formula, system, functional, remark, "transition level below conduction band (+1/-1, between each charge's most stable site, counting only the hydride at -1) [eV]", "transition level below conduction band (+1/-1, between each charge's most stable site) [eV]"
interstitial hydrogen in amorphous InGaZnO4, 168-atom sample no. 1, DD-PBE0, a learned potential made the glass; not checked against measurements, -0.41, -0.10